Computed values

1. AgIn [C2/m]: DFT (PBEsol) near-Fermi-level density of states (DOS, window half-width ≈ 0.2 eV) 0.317 states/eV per atom, mean Fermi speed 12.10 10⁵ m/s
2. Na<sub>2</sub>CdSnS<sub>4</sub> (001) [I-42m], thickness t = 16.4 Å: DFT (PBEsol) surface energy per unit area 0.77 J/m2
3. PtTe<sub>2</sub> (10-10) [P-3m1], thickness t = 10.5 Å: r2SCAN+SOC near-Fermi-level density of states (DOS, window half-width ≈ 0.2 eV) 0.304 states/eV per atom
4. CaMg<sub>3</sub>F<sub>8</sub> [Pm-3m]: DFT (PBEsol) static dielectric constant 11.1
5. Cu3NiAl4 [Im-3m]: MACE-MPA-0 (machine-learned potential) K<sub>0</sub> 138 GPa
6. AuCuSb [Pmm2]: PET-OMat-S (machine-learned potential) cell volume per atom 19.1 Å^3/atom
7. Pd<sub>4</sub>Al<sub>3</sub>Ge [R3], Sb<sub>Ge</sub> center, site fraction 1/4: DFT (PBE) energy of substitution 0.85 eV
8. RuNiGeSi [P2<sub>1</sub>]: PET-OMat-S (machine-learned potential) (remark: without LO-TO splitting) highest-frequency Γ mode without LO–TO splitting 359 1/cm
9. Pb<sub>2</sub>SSe (100) [P4/nmm], thickness t = 6.4 Å: r2SCAN meta-GGA EA 3.86 eV
10. MgCdHgO3 [Cm]: r2SCAN meta-GGA (remark: doubtful: the gap is so narrow that the bands may be inverted) orientationally averaged effective hole mass (harmonic average) 0.317 m_0
11. SnSiGe<sub>2</sub> [R3m], +3% biaxial strain in the (0001) plane ({111} of the parent cubic lattice): DFT (PBE) cell length a 4.298 Å, unit-cell edge length c 20.32 Å
12. WGeSi [Cmcm], (001) surface, 11.6 Å film: WC (remark: doubtful: it includes the strain energy of another functional's geometry) surface energy per unit area 2.16 J/m2
13. Na<sub>2</sub>MgC<sub>2</sub>O<sub>6</sub> [R-3]: DFT (PBE) formation enthalpy -1.91 eV/atom
14. CsInTe3 [P21/c]: DFT-LDA (remark: doubtful: it includes the strain energy of another functional's geometry) formation enthalpy -0.56 eV/atom
15. CoNiAl2 [P4/mmm]: RPBE (remark: doubtful: it includes the strain energy of another functional's geometry) formation enthalpy -0.59 eV/atom
16. Sb4Se3S3, sheet: DFT (PBE) E<sub>mix</sub> (reference: Sb<sub>2</sub>S<sub>3</sub> and Sb<sub>2</sub>Se<sub>3</sub> sheets of the same type) 5.894 meV per atom
17. ZrO2 [P42/nmc], (100) surface, 5.4 Å film: DFT (PBE) ionization potential (IP) 4.83 eV
18. MnZnSe<sub>2</sub> (10-10) [P-3m1], thickness t = 13.0 Å: DFT-LDA near-Fermi-level density of states (DOS, window half-width ≈ 0.2 eV) 0.236 states/eV per atom, spin polarisation near the Fermi level -6.22 %, largest single-site spin moment (m<sub>max</sub>) 4.538 Bohr magnetons
19. hexagonal WO<sub>3</sub> (11-20) [P6/mmm], thickness t = 8.6 Å: DFT (PBEsol) surface energy per unit area 1.28 J/m2
20. Mg2ZnO3 [C2/m], (001) surface, 5.7 Å film: vdW-DF-C09 ionization potential (IP) 5.70 eV
21. ZrMo<sub>2</sub>O<sub>8</sub> [P-3m1], 2D sheet, 3L: PBE0@PBE ionization potential (IP) 10.38 eV
22. WRu<sub>3</sub>O<sub>8</sub> [R-3]: TPSS near-Fermi-level density of states (DOS, window half-width ≈ 0.4 eV) 0.605 states/eV per atom
23. Sn4S5TeSe2 [Cm]: SevenNet-l3i5 (machine-learned potential) G<sub>H</sub> 14.76 GPa, Young's modulus (Voigt–Reuss–Hill average) 38.11 GPa, highest Γ-point phonon frequency of the simulation cell 280.1 1/cm, enthalpy of mixing ΔH<sub>mix</sub> from the Cm end members Sn<sub>4</sub>S<sub>5</sub>Se<sub>3</sub> and Sn<sub>4</sub>S<sub>5</sub>Te<sub>3</sub> -1.512 meV per atom
24. LaYO3 [P3m1], (11-20) surface, 7.6 Å film: DFT (PBE) ionization potential (IP) 4.18 eV
25. MgZnO<sub>2</sub> [R-3m], Ga<sub>Zn</sub> center, site fraction 1/7: DFT (PBE) (remark: doubtful: it includes the strain energy of another functional's geometry) energy of substitution 1.17 eV
26. Cs<sub>3</sub>BiSbBr<sub>9</sub> [P3m1]: SevenNet-l3i5 (machine-learned potential) cell volume per atom 41.8 Å^3/atom
27. CuFeMn<sub>2</sub>O<sub>6</sub> [R3], neutral V<sub>O</sub> center (3-fold site), 40-atom cell, chemical potentials of the pure elements: DFT (PBEsol) energy of formation 3.62 eV
28. wurtzite MgTe (10-10), thickness t = 16.0 Å: HSE06@PBE calculated minimum vertical band gap 3.160 eV [measured: bulk MgTe (β, wurtzite, P63mc): band gap 3.49 eV (direct)]
29. Nowotny–Juza LiZnN (110), thickness t = 10.3 Å: PBE+D3(BJ) EA 3.07 eV
30. thortveitite-type In<sub>2</sub>Si<sub>2</sub>O<sub>7</sub> (110), thickness t = 10.4 Å: HSE06@PBE calculated band gap 4.16 eV
31. K2WBr5Cl [I4mm]: DFT (PBE) (remark: doubtful) near-Fermi-level density of states (DOS, window half-width ≈ 0.4 eV) 0.764 states/eV per atom
32. Hf<sub>3</sub>Zr<sub>3</sub>CN<sub>5</sub> [P31m]: PET-MAD-S 1.6 (machine-learned potential) cell volume per atom 11.9 Å^3/atom